Simulation summary

IGZO (space group #10), selenium substituting for oxygen, cations ordered, O site, first shell of 2 Ga + 2 Zn with mean distance 2.03 Å, m_tot = 1 μB at q = +1 and 0 μB at q = 0, metastable (not lowest-energy) state at q = 0 | DFT-r2SCAN (remark: one charge is never the lowest (negative U); such values missed their lab check) | emission width at 0 K (electron capture at charge +1): 0.40 eV